First-principles data

At the ωB97M(2)//PBE0-D3(BJ) level, the gas-phase reaction GaH3(NH3) → GaH3 + NH3 (remark: this method missed its lab check) shows a bond-breaking enthalpy at 298 K of 85.0 kJ/mol.
According to optB88-vdW//rev-vdW-DF2, scission of surface-bound Co(CO)(NO) into surface-bound Co(NO) and CO on the Co/Si termination of CoSi2(110) (remark: the same calculation in rev-vdW-DF2 missed its lab check; the surface itself rearranges; the saddle is mainly another motion than the bond's breaking) has an activation energy from the adsorbed reactant of 0.15 eV.
At the r2SCAN level, Ag_Rh at the ISF on the (111) plane in Rh [Fm-3m] (remark: this method missed its lab check) shows a change in fault energy per 1% of sites, estimated for a dilute random solid solution of -6.0 mJ/m².
At the r2SCAN+rVV10 + transition-state theory with a kT/h prefactor level, near-interface Si dangling bond (back bonds: 2 Si, 1 O) in a HfO2/SiO2/Si(001) stack (0.6 Å into the Si from interface 1, the upper (001) face of Si against SiO2, total charge 0, reaction: Si• + H2 → Si-H + H) (remark: one path at one site in one model; the released atom ends up bonded, not free; the same calculation in HSE06 missed its lab check) shows a log10 of the ZPE-corrected forward rate constant in s⁻¹ at 125 °C of -0.1, a log10 of the ZPE-corrected forward rate constant in s⁻¹ at 400 °C of 5.4, a log10 of the ZPE-corrected reverse rate constant in s⁻¹ at 125 °C of 6.0 and a log10 of the ZPE-corrected reverse rate constant in s⁻¹ at 400 °C of 9.1.
At the r2SCAN+rVV10 level, EtCOOH adsorbed on amorphous SiO2 with 4.1 Si-CH3 per nm² (molecularly adsorbed at 0.69 per nm²) (remark: one small patch, and a learned potential made the glass; at best metastable, as a reacted form is lower in r2SCAN+rVV10) shows a shortest hydrogen bond (O-H···O), adsorbate H to acceptor of 2.06 Å and a largest Δd(C-O) on adsorption of -0.011 Å.
According to r2SCAN, Si_Al substitutional defect at the coincidence-site interface of Al3Sc(111) and Ta-terminated WC-structured TaN(0001) (one impurity atom per 0.87 nm², near-coincidence match of 1:4 surface cells, in-plane rotation 0°, misfit accommodated by straining TaN -1.6% and -1.6%) (remark: this method missed its lab check; an idealized interface, with no sites tried inside the TaN; the host has moments that may be an artifact; the conductor would break within itself first) has an effect of solute on work of separation, per solute atom, Rice-Wang (positive = cohesion-enhancing, negative = embrittling), TaN-side fracture surface carrying the solute of 0.34 eV and a shift in the work of separation per unit interface area due to segregation, for cleavage leaving the solute on TaN of 0.06 J m-2.
At the LAK on r2SCAN geometries level, an O atom (bonded to 1 In and 3 Zn; 3.41 Å from the defect) at interstitial H (charge +1; as a hydroxyl; nearest metals Zn at 2.5 Å, Zn at 2.5 Å, Zn at 2.5 Å, Zn at 2.6 Å and Zn at 2.7 Å) in non-crystalline In-Zn oxide of metal composition In:Zn = 1:5 (remark: such values missed their lab check; a learned potential made the glass) shows a ¹⁷O NMR quadrupolar coupling parameter C_Q of -2.42 MHz.
According to r2SCAN with semicore states, an O atom (bonded to 4 In at 2.16 to 2.25 Å) in amorphous form of In2O3 (pristine structure from quench run 3) (remark: such values missed their lab check; a learned potential made the glass) has a ¹⁷O NMR quadrupolar coupling parameter C_Q of -2.54 MHz.
At the r2SCAN+rVV10 level, a tetragonal PbTiO3(001) thin film (space group P4mm) with platinum (001) top and bottom electrodes shorted together (17 cation planes thick, ending in PbO, fcc Pt strained to fit the film, abrupt single-domain model, with La in place of all the outermost cations at its top interface, polarized toward the top interface) (remark: not checked against measurements) shows an out-of-plane strain at the film centre with respect to bulk constrained to the same in-plane lattice of -3.3 % and a mean bulk cation–anion polar displacement along the out-of-plane direction of 0.41 Å.
According to HSE06, O vacancy with added H near the amorphous Al2O3/amorphous InGaZn4O7 interface (in the amorphous Al2O3, 1.9 Å away from interface 1) (remark: one site in one model; the passivant doesn't stay bonded at the defect) has a net spin polarization N↑ − N↓ in charge state +3 of 0.00 Bohr magnetons, a shortest bond distance from the H atom, to a neighbouring O, charge state +3 of 0.987 Å and a net atomic charge on the H atom from IAO population analysis, charge state +3 of 0.38 e.
At the PBEsol + SOC + Landauer transport level, the Σ65 (740)[001] symmetric tilt grain boundary in fcc Ir (remark: the same calculation in r2SCAN missed its lab check) shows a specific resistance of 0.571 fΩ m², a mean reflection coefficient for electrons of 52.7 % and an areal Landauer conductance of 0.9223 ×10¹⁵ S/m².
According to transition-state theory on optB88-vdW//r2SCAN+rVV10, the reaction RuO4 → RuO3* + O* at a full inhibitor layer of HCOOH (bound by HCOOH → CHO2* + ½ H2; 7.6 per nm²) on Ru (0001), bare (surface cell area 1.57 nm², p = 10 Pa) (remark: not checked against measurements; from a constrained structure, not a true saddle; other bonds change too; the top may be a constrained point on the way into the layer; with estimated vibrations) has a log10 of the first-order rate constant for reaction of the adsorbed species, in s⁻¹, at 250 °C of 0.5.